DFT results

When the reaction La-O + HF → La-F + H-O of one molecule with one La-O bond in La₂Si₂O₇ glass (avg. over 3 typical bond sites) is calculated with r2SCAN on r2SCAN+rVV10 geometries (remark: the same calculation in r2SCAN+rVV10 missed its lab check on reaction energies; a learned potential made the glass; the search is unsure in glasses with a metal; many such bonds gave no path), the energy change on reaction, starting from the free gas and the gas-free glass (negative when favoured) is -0.57 eV.
When Mo(CO)6 adsorbed on a full inhibitor layer of ethanol (bound by EtOH → C2H5O* + ½ H2; 5.9 per nm²), less one molecule per cell, on bare Mo(110) surface (1.54 nm² supercell) is calculated with r2SCAN+rVV10 (remark: not checked against measurements; the adsorbed molecule has taken so much charge that it has all but reacted; the inhibitors move aside, over an unknown barrier; the reference layer relaxed to a lower form), the molecular ΔE_ads (negative for binding) is -3.69 eV.
When the reaction MoOCl4 → MoOCl3* + Cl* at a full inhibitor layer of acetylacetone (enol) (bound by Hacac → C5H7O2* + ½ H2; 2.7 per nm²), less one molecule per cell, on bare W(110) surface (A = 1.48 nm², P = 10 Pa) is calculated with transition-state theory on optB88-vdW//r2SCAN+rVV10 (remark: not checked against measurements; other bonds change too; the product can fall back, so it assumes a further step that takes 1 s; with estimated vibrations), the lg(r_net / s⁻¹) per site, competing pathways excluded, T = 250 °C is 0.6, the lg(r_net / s⁻¹) per site, competing pathways excluded, T = 400 °C is 0.5 and the lg(r_net / s⁻¹) per site, competing pathways excluded, T = 550 °C is 0.4.
When the aqueous reaction H3PO4 + Zn(OH)(OZn(OH)(H2O)2)(H2O)2 → Zn(OH)(OP(O)(OH)2)(H2O)2 + Zn(OH)2(H2O)2 (undissociated molecules at 1 mol/L in pure water, no explicit solvent) is calculated with ωB97M-V/SMD//B3LYP-D4 (remark: checked against only a few measurements), the reaction Gibbs energy Δ_rG at 25 °C is -21.1 kJ mol⁻¹ and the ΔE_rxn (electronic) is -11.7 kJ mol⁻¹.
We ran DFT-PBEsol on complex of one W atom on an Si site and one Si vacancy in W₅Si₃ (I4/mcm) (remark: the same calculation in r2SCAN missed its lab check on diffusion in compounds; a lower path may exist) and found that its migration barrier perpendicular to the c axis is 5.28 eV, its Q⊥c (formation plus migration), stoichiometric crystal at 300 °C is 6.75 eV, its migration barrier along c is 3.52 eV, its activation energy for diffusion along c (formation + migration), stoichiometric crystal at 300 °C is 4.98 eV and its migration energy along c, referenced to the lowest-energy metastable state on the migration path is 2.60 eV.
We ran RPBE//r2SCAN+rVV10 on the etch step (*N)2SiF2 + HF(g) + NH3(g) → (*N)SiF3 + *NH + NH3(g) (HF breaking the Si-N back bond, with NH3 as the proton's relay; once the site has reacted with 1 HF) on amorphous Si₃N₄ surface with 4.3 F/nm² and 4.3 NH/nm² (fourfold-coordinated Si, initially 1.58/1.58 Å from its F neighbors and 1.72/1.74 Å from its N neighbors, 1.72 Å bond dissociates, 1.16 nm² simulation cell) (remark: not checked against measurements; a better way to the gas may need less; its edge-sharing tetrahedra may be unusually reactive; one patch of a glass that a learned potential made; one site of one small amorphous model; the surface is metastable, as it has a lower form) and found that its desorption energy E_des of the volatile product is 0.14 eV.
When a Zn atom (bonded to 4 O; 2.96 Å from the defect) at an O vacancy holding one H (charge -1; as H on metal; the missing O was bonded to 2 In and 1 Ga; nearest metals Ga at 1.7 Å, In at 2.6 Å, Ga at 3.2 Å, Zn at 3.3 Å and In at 3.5 Å) in amorphous InGaZnO4 of low density (4.75 g/cm³) is calculated with DFT-r2SCAN (remark: not checked against measurements; a learned potential made the glass; it may ionize in a larger cell; metals trap two of the electrons, and in HSE06 such forms are almost never as stable as charge +1; without the cell's charged background, about 0.2 eV higher per unit of positive charge; with the core hole its sign may differ), the initial-state Zn 1s core-level shift (CLS) from the mean Zn binding energy in the defect-free film is -0.50 eV and the ΔE_B(Zn 1s, initial state) with respect to the same site in the defect-free cell is 0.06 eV.
When the gas-phase dissociative electron attachment e⁻ + AlBr3(NCMe) → AlBr2(NCMe)⁻ (as loosely held pieces) + Br (NCMe: acetonitrile) is calculated with PBE0-D3(BJ)//ωB97X-D3(BJ) (remark: not checked against measurements), the 0 K thermochemical limit for the reaction is 2.43 eV.
When the reaction Rh(CH2CHCHCH2)(Cp)* + O* → Rh(cyclo[CCHCHCHCH])(CH2CHCHCH2)* + OH* on Rh(111) is calculated with rev-vdW-DF2 (remark: this method puts whole depositions too far uphill), the ΔE_rxn (species adsorbed separately) is -0.57 eV.
We ran r2SCAN on r2SCAN+rVV10 geometries on a Si atom (bonded to 3 H and N; one of 3 alike) of gaseous trisilylamine (SiH3(NSi2H6)) (free molecule) and found that its ground-state QTAIM charge of Si is 2.74 e and its final-state Bader charge of Si, including the core-hole charge is 2.08 e.
We ran DFT-r2SCAN on the 90 O atoms in amorphous gallium-zinc oxide (1:1 Ga:Zn) (quenched structure 2, no defects) (remark: such values missed their lab check; a learned potential made the glass) and found that its mean absolute C_Q(¹⁷O) (all sites) is 4.23 MHz, its mean absolute ¹⁷O C_Q of the 59 OM3 sites (M = metal) is 4.93 MHz and its mean absolute ¹⁷O C_Q of the 31 OM4 sites (M = metal) is 2.90 MHz.
We ran r2SCAN-D4//ωB97X-D3(BJ) on gaseous NHCl (name: chlorohydridonitrogen) (remark: not checked against measurements) and found that its ionisation energy (vertical) is 10.81 eV, its vertical electron affinity (VEA) is 0.84 eV, its EA_adiab is 1.05 eV and its anion VDE is 1.17 eV.